Compound, Space group, Case, Functional, E_strain [meV atom⁻¹], Uniaxial tensile stress (negative in compression) [GPa]
Ge2 Sb2 Te5, #8, +1.5% axial strain in the [001] direction, DFT (r2SCAN), 1.159, 0.777